With rev-vdW-DF2, we obtain for a bilayer of MoSiGeN4 (N-Ge-N-Mo-N-Si-N from the bottom) on WSi2N4 in AbBcBbA BaAcAaB stacking (stacking order: bottom → top, anions: uppercase, in-plane lattices: strained to match) (remark: not checked against measurements) a vertical separation between the closest atomic planes of neighboring layers of 2.856 Å, a potential step ΔV (upper minus lower vacuum) of 633.2 mV, an interlayer shear mode of rigid layers of 20.5 cm⁻¹ and an interlayer breathing mode of rigid layers of 29.8 cm⁻¹.